DFT results

| compound | system | functional | remark | result |
|---|---|---|---|---|
| interstitial H near the interface of amorphous HfO2 on amorphous InGa3Zn2O8 | 3.3 Å into the amorphous InGa3Zn2O8 from interface 2, bonded to 1 O at charge +1, bonded to 1 O at charge -1 | TASK | one site in one model; one charge is only metastable; includes a wider rearrangement of the stack; the H stays a proton, with its electrons on the stack's own atoms; not converged with the cell's size; a charge may be bound only by the small cell; its depth differs with its charge; the same calculation in HSE06 missed its lab check | +1/0 CTL referenced to the VBM of amorphous InGa₃Zn₂O₈ 3.99 eV |
| oxygen vacancy (V_O) close to the interface between amorphous Al₂O₃ and amorphous InGa₃Zn₂O₈ | 3.9 Å into the amorphous InGa3Zn2O8 from interface 2, at a site bonded to 2 Ga + 1 Zn | HSE06 | one site in one model; one charge is only metastable; the glass itself may hold the carrier; a lower structure may be missing; this method missed its lab check | +2/+1 CTL referenced to the VBM of amorphous InGa₃Zn₂O₈ 3.28 eV; (+2/+1) charge transition level below the CBM of amorphous InGa₃Zn₂O₈ -0.42 eV; +2/+1 CTL referenced to the VBM of amorphous Al₂O₃ 2.88 eV; (+2/+1) charge transition level below the CBM of amorphous Al₂O₃ 2.56 eV |